{"compound": "NbVF6", "space_group": "Fm-3m", "system": "Zr substituting for Nb, 1 in 4", "method": "DFT (PBEsol)", "remark": "not the ground state", "density of states within about 0.4 eV of the Fermi level [states/eV per atom]": 0.589, "spin polarisation near the Fermi level [%]": -25.33, "net spin moment of the cell [μB]": 8.997, "largest spin moment on one atom [μB]": 2.117}
{"compound": "CoCaBaN2", "space_group": "C2/m", "method": "DFT (r2SCAN)", "density of states within about 0.4 eV of the Fermi level [states/eV per atom]": 0.466, "spin polarisation near the Fermi level [%]": -42.05, "largest spin moment on one atom [μB]": 1.338}